Calculated properties

formula; case; theory; remark; excess energy over the rutile-type (P42/mnm) bulk crystal [meV per cation]; parent-crystal energy referenced to the bulk P42/mnm rutile phase [meV per cation]
freestanding (001)-oriented brookite (Pbca) TiO2 film 6 cation layers thick; indexing cell: 9.2 × 5.4 × 5.1 Å, adsorbates: none; r2SCAN+rVV10; "not checked against measurements; these methods wrongly put other TiO2 phases below rutile"; 348.8; -15.8